Simulation summary

As₄Te₃Se₃, two-dimensional (2D) nanosheet
functional: PBE+D3(BJ)
remark: doubtful: it includes the strain energy of another functional's geometry
ΔE_mix vs. isostructural 2D As₂Se₃ and 2D As₂Te₃: 5.341 meV per atom